Computed values

## Ba4Si3Br2 [#14]
r2SCAN+SOC results
spin splitting of the valence band: 0.00 meV
linear-in-k valence-band spin-splitting parameter: 0.00 eV Å
spin splitting of the conduction band: 0.00 meV
conduction-band spin-splitting coefficient α: 0.00 eV Å

## Sr2Zn3(PO4)2(TeO3)2 [#14]
r2SCAN+SOC results
spin splitting of the valence band: 0.00 meV
linear-in-k valence-band spin-splitting parameter: 0.00 eV Å
spin splitting of the conduction band: 0.00 meV
conduction-band spin-splitting coefficient α: 0.00 eV Å

## Sr2CuO2Br [R-3m]
r2SCAN+SOC results
spin splitting of the valence band: 0.00 meV
linear-in-k valence-band spin-splitting parameter: 0.00 eV Å
spin splitting of the conduction band: 0.00 meV
conduction-band spin-splitting coefficient α: 0.00 eV Å

## C2H2ClN3 [Pca21]
r2SCAN+SOC results
spin splitting of the valence band: 0.00 meV
spin splitting of the conduction band: 0.00 meV

## SbP5O14 [#62]
r2SCAN+SOC results
spin splitting of the valence band: 0.00 meV
linear-in-k valence-band spin-splitting parameter: 0.00 eV Å
spin splitting of the conduction band: 0.00 meV
conduction-band spin-splitting coefficient α: 0.00 eV Å

## CsRbTiF6 [#149]
r2SCAN+SOC results
spin splitting of the valence band: 0.00 meV
spin splitting of the conduction band: 0.00 meV

## Sr(N3)F [P21/m]
r2SCAN+SOC results
spin splitting of the valence band: 0.00 meV
linear-in-k valence-band spin-splitting parameter: 0.00 eV Å
spin splitting of the conduction band: 0.00 meV
conduction-band spin-splitting coefficient α: 0.00 eV Å

## γ-germanium selenide
r2SCAN+SOC results
spin splitting of the valence band: 10 meV
linear-in-k valence-band spin-splitting parameter: 0.12 eV Å
spin splitting of the conduction band: 3 meV

## SbAs3Te6 [#11]
r2SCAN+SOC results
spin splitting of the valence band: 0.00 meV
linear-in-k valence-band spin-splitting parameter: 0.00 eV Å
spin splitting of the conduction band: 0.00 meV
conduction-band spin-splitting coefficient α: 0.00 eV Å

## C13H18N6O [P-1]
r2SCAN+SOC results
spin splitting of the valence band: 0.00 meV
linear-in-k valence-band spin-splitting parameter: 0.00 eV Å
spin splitting of the conduction band: 0.00 meV
conduction-band spin-splitting coefficient α: 0.00 eV Å

## HfS2Cl2 [#12]
r2SCAN+SOC results
spin splitting of the valence band: 0.00 meV
linear-in-k valence-band spin-splitting parameter: 0.00 eV Å
spin splitting of the conduction band: 0.00 meV
conduction-band spin-splitting coefficient α: 0.00 eV Å

## Ca6Te5 [#12]
r2SCAN+SOC results
spin splitting of the valence band: 0.00 meV
linear-in-k valence-band spin-splitting parameter: 0.00 eV Å
spin splitting of the conduction band: 0.00 meV
conduction-band spin-splitting coefficient α: 0.00 eV Å

## Ba2Ca2P2S [#139]
r2SCAN+SOC results
spin splitting of the valence band: 0.00 meV
linear-in-k valence-band spin-splitting parameter: 0.00 eV Å
spin splitting of the conduction band: 0.00 meV
conduction-band spin-splitting coefficient α: 0.00 eV Å

## Ag2SbBS4 [#31]
r2SCAN+SOC results
spin splitting of the valence band: 0.00 meV
spin splitting of the conduction band: 24 meV

## ordered BaSe0.5S0.5 [#59]
r2SCAN+SOC results
spin splitting of the valence band: 0.00 meV
linear-in-k valence-band spin-splitting parameter: 0.00 eV Å
spin splitting of the conduction band: 0.00 meV
conduction-band spin-splitting coefficient α: 0.00 eV Å

## NaTlS3 [Cm]
r2SCAN+SOC results
spin splitting of the valence band: 13 meV
linear-in-k valence-band spin-splitting parameter: 0.10 eV Å
spin splitting of the conduction band: 230 meV